Compound & Space group & System & Functional & Computed E$_g$^dir [eV] \\
\hline
CaAs$_2$O$_6$ & P$\bar{3}$1m, no. 162 & on the lattice of CaSb2O6 & HSE06@PBE & 3.187 \\